DFT results

According to r2SCAN meta-GGA, Ga₃Cr₂Si (P2) has a density of 6.06 g/cm³, a formation energy with respect to competing phases of 89 meV atom⁻¹, an E_coh of 3.42 eV/atom and a density of states at the Fermi level of 0.21 per eV per atom.

At the r²SCAN+rVV10 level, Cr₂CaTe₄ (Fd3̄m) shows an incompressibility of 48 GPa.

At the r²SCAN+rVV10 level, OsSbSe (P2₁/c) shows a V/N of 19.9 Å³/atom.

According to r²SCAN+rVV10, SnCa₂S₄ (Fdd2) has a V/N of 23.2 Å³/atom.

At the PBEsol+DMFT at 600 K with a fixed double counting, paramagnetic level, TiMnGe (P-62m) (double counting: fixed, bands: pbesol, kelvin: 600) shows a band gap of the paramagnetic state from DMFT of 0.0 eV, a largest long-time local moment (z component, paramagnetic DMFT) of 2.12 μB and a maximum DMFT instantaneous local moment √⟨m_z²⟩ of 2.78 μB.

At the r²SCAN+DMFT at 600 K with J = 0.85 eV and a fixed double counting, paramagnetic level, VMn3C (Pm-3m) (j: 0.85, double counting: fixed, bands: r2scan, kelvin: 600) shows a band gap of the paramagnetic state from DMFT of 0.0 eV, a largest long-time local moment (z component, paramagnetic DMFT) of 1.27 μB and a maximum DMFT instantaneous local moment √⟨m_z²⟩ of 2.44 μB.

At the r2SCAN meta-GGA level, ScGeNbO6 (P-1) shows a density of 5.19 g/cm³, a formation energy with respect to competing phases of 40 meV atom⁻¹ and an E_coh of 6.29 eV/atom.

At the r2SCAN meta-GGA level, Co₄YSi (Cmmm) shows an enthalpy of formation of -0.28 eV/atom.

At the r²SCAN+U level, Co₇K₉O₁₆ (P2) shows a V/N of 16.1 Å³/atom.

According to r2SCAN meta-GGA, ScAgS₂ (C2) has a shear modulus μ of 26 GPa and a Young modulus of 69 GPa.

According to r²SCAN+rVV10, bismuth diselenide (C2/m) has a V/N of 30.1 Å³/atom.

According to PET-MAD, by classical dynamics at 300 K, Ag2BiGeO5 (P-1) (temperature: 1000) has a linear CTE at 300 K (MD, universal potential) of 13.0 ppm/K.

According to r2SCAN meta-GGA, NbRuBa₂O₆ (I4₁/amd) has a calculated bandgap energy of 0.00 eV.

According to DFT (PBEsol), CdPd₂Ni (P4/mmm) has a site magnetic moment (max.) of 0.61 μB, a saturation magnetization of 0.17 T, a magnitude of the spin polarization at the Fermi level of 60 % and a min(E_non-FM) − EFM of 18 meV per magnetic atom.

According to r²SCAN+rVV10, AlV₂As₃ (P3) has a density of 5.22 g/cm³, a formation energy with respect to competing phases of 130 meV atom⁻¹, an E_coh of 4.32 eV/atom and a density of states at the Fermi level of 0.21 per eV per atom.

According to r²SCAN+U+rVV10, FeO(OH) (Cm) has a net magnetization μ₀M with unconstrained spin directions of 0.00 T and a net moment per magnetic atom from an unconstrained noncollinear calculation of 0.00 μB.

At the r2SCAN meta-GGA level, the PtBaI₄(001) surface (I4/mcm) (remark: may be polar) shows a surface energy of 0.87 J/m².

At the r2SCAN meta-GGA level, AgNa₂SiO₄ (C2/c) shows an incompressibility of 79 GPa.

At the r2SCAN meta-GGA level, Co₇Si (Fmm2) shows a net spin moment of 1.41 μB/atom.

At the r2SCAN meta-GGA level, NiFeAs₂ (P2₁/m) shows an incompressibility of 103 GPa.

At the r2SCAN meta-GGA level, Cu₄O (C2/c) shows a net spin moment of 0.03 μB/atom.

According to r²SCAN+U, CoI₂O₈ (Ama2) has an incompressibility of 59 GPa.

At the a learned potential, at 300 K with vibrations, on a structure that the potential relaxed and DFT didn't level, Be₃(BO₃)(CO₃)(OH) (P1) shows a V(300 K) from an ML potential including phonons of 8.90 Å³/atom.

According to r2SCAN meta-GGA, the Rh₃Ho₂Ge₅(101) surface (Ibam) has an E_vac − EF of 4.28 eV.

According to r2SCAN meta-GGA, Li2Mn2GeO5 (Imm2) has a shear modulus μ of 35 GPa and a Young modulus of 91 GPa.

According to HSE06 hybrid DFT, NiIn2Te4 (P-3m1) has a calculated bandgap energy of 1.21 eV.

According to r²SCAN+U, by a search for non-collinear orders, CuFeO2 (R3c) has a total magnetic moment allowing for noncollinear order of 0.00 μB per formula unit.

At the r²SCAN+U level, VAl₂O₄ (Pmmn) shows an enthalpy of formation of -3.01 eV/atom.

According to r²SCAN+rVV10, Sn₂HfO₆ (Pmn2₁) has a net spin moment of 0.00 μB/atom.

According to r²SCAN+rVV10, CuMn4SbTe3 (Cm) has a shear modulus μ of 18 GPa and a Young modulus of 45 GPa.

At the r²SCAN+rVV10 level, NbS3-I (P-1) shows an enthalpy of formation of -0.95 eV/atom.

According to r2SCAN meta-GGA, the MnLi₂O₂(110) surface (I4̄2d) (remark: perhaps lowered by a distortion) has a surface energy of 0.46 J/m².